DFT results

TiNiBi2O6 (R3) | r2SCAN+U | electron band mass 1.20 m_0
Sn2Rb2O3 (R-3m) | r²SCAN | electron band mass 0.47 m_0
NbS4 (C2/c) | r2SCAN+rVV10 | electron band mass 0.76 m_0
LaPuO2Te (I4mm) | r²SCAN | electron band mass 3.40 m_0
AlCsP2Se7 (C2) | r2SCAN+rVV10 | electron band mass 0.63 m_0
AuFr2As (Cmcm) | r2SCAN+rVV10 | electron band mass 0.38 m_0
NbS2F2 (P-1) | r2SCAN+rVV10 | electron band mass 2.80 m_0
SnK2O3 (Pnma) | r²SCAN | electron band mass 0.45 m_0